DFT results

Compound; Space group; System; Method; Remark; d_NN(N–S) at q = +3 [Å]; N off-site displacement, q = +3 [Å]; d_NN(N–S) at q = +2 [Å]; N off-site displacement, q = +2 [Å]; d_NN(N–Cd) at q = 0 [Å]; N off-site displacement, q = 0 [Å]
zinc blende cadmium(II) sulfide; F-43m, No. 216; N at the S position; r²SCAN; this charge state isn't settled; 1.57; 1.04; 1.66; 1.29; 2.23; 0.07